{"formula": "ZnMnCr4S8", "sg": "F-43m", "xc": "r²SCAN", "crystal density [g/cm³]": 3.83, "decomposition energy ΔE_d (compound minus competing phases) [meV atom⁻¹]": 1, "cohesive energy [eV per atom]": 4.11}
{"formula": "Zr3GaO", "sg": "Cmcm, No. 63", "xc": "r²SCAN", "crystal density [g/cm³]": 7.04, "decomposition energy ΔE_d (compound minus competing phases) [meV atom⁻¹]": -2, "cohesive energy [eV per atom]": 6.05, "total density of states (TDOS) at E_F [per eV per atom]": 0.47}
{"formula": "Li3Hg3Sn", "sg": "R3m", "xc": "r2SCAN+rVV10", "crystal density [g/cm³]": 9.19, "decomposition energy ΔE_d (compound minus competing phases) [meV atom⁻¹]": 28, "cohesive energy [eV per atom]": 1.81, "total density of states (TDOS) at E_F [per eV per atom]": 0.31}
{"formula": "Ba7CaTi20O36", "sg": "P1, No. 1", "xc": "r2SCAN+U", "crystal density [g/cm³]": 5.31, "decomposition energy ΔE_d (compound minus competing phases) [meV atom⁻¹]": 55}
{"formula": "Er2Fe3Si5", "sg": "P4/mnc, No. 128", "xc": "r²SCAN", "crystal density [g/cm³]": 7.45, "decomposition energy ΔE_d (compound minus competing phases) [meV atom⁻¹]": -7, "total density of states (TDOS) at E_F [per eV per atom]": 0.31}
{"formula": "Mg6GaSn2", "sg": "P-62m, No. 189", "xc": "OFR2", "crystal density [g/cm³]": 3.82}
{"formula": "Y3FeAl3Si2", "sg": "P-62m, No. 189", "xc": "r²SCAN", "crystal density [g/cm³]": 4.44, "decomposition energy ΔE_d (compound minus competing phases) [meV atom⁻¹]": 6, "cohesive energy [eV per atom]": 4.78, "total density of states (TDOS) at E_F [per eV per atom]": 0.17}
{"formula": "TiNiSi-type MnNiSi", "xc": "r2SCAN+rVV10", "crystal density [g/cm³]": 6.62, "decomposition energy ΔE_d (compound minus competing phases) [meV atom⁻¹]": -70, "cohesive energy [eV per atom]": 4.94, "total density of states (TDOS) at E_F [per eV per atom]": 0.22}
{"formula": "sigma-phase Ta11Pt4", "xc": "r²SCAN", "crystal density [g/cm³]": 17.87, "decomposition energy ΔE_d (compound minus competing phases) [meV atom⁻¹]": 2, "cohesive energy [eV per atom]": 7.82, "total density of states (TDOS) at E_F [per eV per atom]": 0.72}
{"formula": "SrIr2In5", "sg": "Immm, No. 71", "xc": "r²SCAN", "crystal density [g/cm³]": 9.27, "decomposition energy ΔE_d (compound minus competing phases) [meV atom⁻¹]": 23, "cohesive energy [eV per atom]": 3.89, "total density of states (TDOS) at E_F [per eV per atom]": 0.46}
{"formula": "hafnium monoboride (HfB)", "sg": "R-3m, No. 166", "xc": "r²SCAN", "crystal density [g/cm³]": 11.90, "cohesive energy [eV per atom]": 7.05, "total density of states (TDOS) at E_F [per eV per atom]": 0.297, "expt.": "HfB (phase not stated): density 12.405 g/cm³ (X-ray density)"}
{"formula": "Y4Pt3", "sg": "I-43d, No. 220", "xc": "GGA-PBEsol", "crystal density [g/cm³]": 9.75, "decomposition energy ΔE_d (compound minus competing phases) [meV atom⁻¹]": 51, "total density of states (TDOS) at E_F [per eV per atom]": 0.41}
{"formula": "RhAsTe", "sg": "P213", "xc": "r2SCAN+rVV10", "crystal density [g/cm³]": 8.59, "decomposition energy ΔE_d (compound minus competing phases) [meV atom⁻¹]": -43, "cohesive energy [eV per atom]": 4.35, "expt.": "RhAsTe (pyrite type, Pa-3): density 8.66 g/cm³ (298 K, X-ray density)"}
{"formula": "Cs3Au3Bi2", "sg": "R-3m, No. 166", "xc": "r2SCAN+rVV10", "crystal density [g/cm³]": 7.95, "decomposition energy ΔE_d (compound minus competing phases) [meV atom⁻¹]": -19, "cohesive energy [eV per atom]": 2.81}
{"formula": "Nb4InAlC2", "sg": "P-6m2", "xc": "r²SCAN", "crystal density [g/cm³]": 7.34, "decomposition energy ΔE_d (compound minus competing phases) [meV atom⁻¹]": 6, "cohesive energy [eV per atom]": 6.42, "total density of states (TDOS) at E_F [per eV per atom]": 0.44}
{"formula": "Mg2HfIr5B2", "sg": "P4/mbm", "xc": "GGA-PBEsol", "crystal density [g/cm³]": 14.64, "total density of states (TDOS) at E_F [per eV per atom]": 0.22}
{"formula": "K3NaSn3Se8", "sg": "P4/nbm, No. 125", "xc": "r2SCAN+rVV10", "crystal density [g/cm³]": 4.17, "decomposition energy ΔE_d (compound minus competing phases) [meV atom⁻¹]": -1, "cohesive energy [eV per atom]": 3.32, "expt.": "K3NaSn3Se8 (tetragonal): density 4.155 g/cm³ (X-ray density)"}
{"formula": "PdAg2Se", "sg": "Cmcm", "xc": "r²SCAN", "crystal density [g/cm³]": 8.99, "decomposition energy ΔE_d (compound minus competing phases) [meV atom⁻¹]": 37, "cohesive energy [eV per atom]": 3.25, "total density of states (TDOS) at E_F [per eV per atom]": 0.12}
{"formula": "TiNbSbO6", "sg": "P-1", "xc": "r²SCAN", "crystal density [g/cm³]": 5.37, "decomposition energy ΔE_d (compound minus competing phases) [meV atom⁻¹]": 7, "cohesive energy [eV per atom]": 6.05}
{"formula": "ZrMoSi", "sg": "Pnma, No. 62", "xc": "r²SCAN", "crystal density [g/cm³]": 7.07, "decomposition energy ΔE_d (compound minus competing phases) [meV atom⁻¹]": -61, "cohesive energy [eV per atom]": 6.08, "total density of states (TDOS) at E_F [per eV per atom]": 0.41}
{"formula": "Ba4MgSi2N6", "sg": "Fddd, No. 70", "xc": "r2SCAN+rVV10", "crystal density [g/cm³]": 5.25, "decomposition energy ΔE_d (compound minus competing phases) [meV atom⁻¹]": -10, "cohesive energy [eV per atom]": 5.00}
{"formula": "alpha-strontium metasilicate", "sg": "C2/c, No. 15", "xc": "r2SCAN+rVV10", "crystal density [g/cm³]": 3.69, "decomposition energy ΔE_d (compound minus competing phases) [meV atom⁻¹]": -45, "cohesive energy [eV per atom]": 6.37, "expt.": "density 3.65 g/cm³ (monoclinic)"}
{"formula": "Ba2ScMoO6", "sg": "I4/mmm, No. 139", "xc": "r2SCAN+U", "crystal density [g/cm³]": 6.17, "decomposition energy ΔE_d (compound minus competing phases) [meV atom⁻¹]": -6}
{"formula": "AgPd5S8", "sg": "F-43m, No. 216", "xc": "r²SCAN", "crystal density [g/cm³]": 5.70, "decomposition energy ΔE_d (compound minus competing phases) [meV atom⁻¹]": 81, "cohesive energy [eV per atom]": 3.64, "total density of states (TDOS) at E_F [per eV per atom]": 0.47}